Simulation summary

orthorhombic NiUS$_{3}$ (Pnma); DFT (r2SCAN); plasma frequency ω$_{p}$ 0.22 eV; root-mean-square Fermi velocity 0.99 ×10⁵ m/s; smallest principal plasma frequency 0.21 eV; Drude plasma energy (maximum over directions) 0.24 eV; product of resistivity and electron mean free path along the most favourable axis 993 ×10⁻¹⁶ Ω m²; transport spin polarization P$_{t}$ 67 %
Ho3Cu4Sn4 (C2/m); DFT (r2SCAN); plasma frequency ω$_{p}$ 3.14 eV; root-mean-square Fermi velocity 6.19 ×10⁵ m/s; electrical resistivity times electron MFP 33.0 ×10⁻¹⁶ Ω m²; smallest principal plasma frequency 2.49 eV; Drude plasma energy (maximum over directions) 3.82 eV; product of resistivity and electron mean free path along the most favourable axis 23.8 ×10⁻¹⁶ Ω m²
orthorhombic NbWMo$_{2}$B$_{4}$ (Amm2); DFT (r2SCAN); plasma frequency ω$_{p}$ 5.46 eV; root-mean-square Fermi velocity 5.70 ×10⁵ m/s; electrical resistivity times electron MFP 10.3 ×10⁻¹⁶ Ω m²; smallest principal plasma frequency 5.40 eV; Drude plasma energy (maximum over directions) 5.57 eV; product of resistivity and electron mean free path along the most favourable axis 9.34 ×10⁻¹⁶ Ω m²
trigonal MgPt$_{2}$O$_{6}$ (P$\bar{3}$1m); DFT (r2SCAN); plasma frequency ω$_{p}$ 1.44 eV; root-mean-square Fermi velocity 1.86 ×10⁵ m/s; electrical resistivity times electron MFP 45.6 ×10⁻¹⁶ Ω m²; smallest principal plasma frequency 1.19 eV; Drude plasma energy (maximum over directions) 1.83 eV; product of resistivity and electron mean free path along the most favourable axis 28.4 ×10⁻¹⁶ Ω m²
ScHfFeCo (F-43m); DFT (r2SCAN); plasma frequency ω$_{p}$ 3.67 eV; root-mean-square Fermi velocity 5.26 ×10⁵ m/s; electrical resistivity times electron MFP 19.4 ×10⁻¹⁶ Ω m²
cubic Lu$_{3}$Os$_{4}$Si$_{13}$ (Pm$\bar{3}$n); DFT (r2SCAN); plasma frequency ω$_{p}$ 1.93 eV; root-mean-square Fermi velocity 3.07 ×10⁵ m/s; electrical resistivity times electron MFP 42.1 ×10⁻¹⁶ Ω m²
ScAu5Zn4 (P4/mmm); DFT (r2SCAN); plasma frequency ω$_{p}$ 6.78 eV; root-mean-square Fermi velocity 9.81 ×10⁵ m/s; electrical resistivity times electron MFP 10.9 ×10⁻¹⁶ Ω m²; smallest principal plasma frequency 5.21 eV; Drude plasma energy (maximum over directions) 7.45 eV; product of resistivity and electron mean free path along the most favourable axis 9.22 ×10⁻¹⁶ Ω m²
Ba2Pd4BiSb3 (P-4m2); r2SCAN+rVV10; plasma frequency ω$_{p}$ 3.66 eV; root-mean-square Fermi velocity 4.96 ×10⁵ m/s; electrical resistivity times electron MFP 20.4 ×10⁻¹⁶ Ω m²; smallest principal plasma frequency 1.69 eV; Drude plasma energy (maximum over directions) 4.32 eV; product of resistivity and electron mean free path along the most favourable axis 15.0 ×10⁻¹⁶ Ω m²
1T-cobalt ditelluride; r2SCAN+rVV10; plasma frequency ω$_{p}$ 4.62 eV; root-mean-square Fermi velocity 6.44 ×10⁵ m/s; electrical resistivity times electron MFP 15.2 ×10⁻¹⁶ Ω m²; smallest principal plasma frequency 3.40 eV; Drude plasma energy (maximum over directions) 5.13 eV; product of resistivity and electron mean free path along the most favourable axis 12.2 ×10⁻¹⁶ Ω m²
monoclinic La$_{6}$Rh$_{3}$P (P2$_{1}$/m); DFT (r2SCAN); plasma frequency ω$_{p}$ 1.53 eV; root-mean-square Fermi velocity 2.19 ×10⁵ m/s; electrical resistivity times electron MFP 50.3 ×10⁻¹⁶ Ω m²; smallest principal plasma frequency 1.36 eV; Drude plasma energy (maximum over directions) 1.75 eV; product of resistivity and electron mean free path along the most favourable axis 40.3 ×10⁻¹⁶ Ω m²
monoclinic Co$_{2}$Ni$_{6}$Rh (C2/m); DFT (r2SCAN); plasma frequency ω$_{p}$ 5.58 eV; root-mean-square Fermi velocity 3.70 ×10⁵ m/s; electrical resistivity times electron MFP 8.12 ×10⁻¹⁶ Ω m²; smallest principal plasma frequency 5.38 eV; Drude plasma energy (maximum over directions) 5.86 eV; product of resistivity and electron mean free path along the most favourable axis 7.58 ×10⁻¹⁶ Ω m²
La2BeSiN (P21/m); DFT (r2SCAN); plasma frequency ω$_{p}$ 2.26 eV; root-mean-square Fermi velocity 2.67 ×10⁵ m/s; electrical resistivity times electron MFP 28.2 ×10⁻¹⁶ Ω m²; smallest principal plasma frequency 1.32 eV; Drude plasma energy (maximum over directions) 3.11 eV; product of resistivity and electron mean free path along the most favourable axis 15.0 ×10⁻¹⁶ Ω m²